aqueous cleavage of the Si-H bond of Si(OH)-H on an edge of a ten-atom cage cut from silicon and capped with H, as on a (100) face (a cluster model of silicon) by water (helped by NH3), explicit solvation by 3 further H2O, 1 mol dm⁻³ etchant, by an associative mechanism; LC-ωPBE-D3(BJ)/SMD//B3LYP-D4 (remark: this method missed its lab check; the change with temperature is unreliable; rough, as its top isn't a saddle); log10 of the pseudo-first-order Eyring rate constant per bond in s⁻¹ at 80 °C and 1 mol/L etchant: -0.1
amorphous In-Zn-O with In:Zn = 1:5, O atom (neighbours Zn at 1.91 Å (which has 3 O), Zn at 2.07 Å (4 O), Zn at 2.14 Å (4 O), In at 2.14 Å (5 O); 2.35 Å from the defect) at an O vacancy (charge +2; the missing O was bonded to 1 In and 3 Zn; nearest metals Zn at 1.7 Å, Zn at 1.9 Å, Zn at 2.5 Å, In at 2.7 Å and Zn at 3.3 Å); LAK on r2SCAN geometries (remark: such values missed their lab check; a learned potential made the glass; includes a lasting rearrangement of the glass); ¹⁷O C_Q: -3.04 MHz; EFG tensor asymmetry: 0.62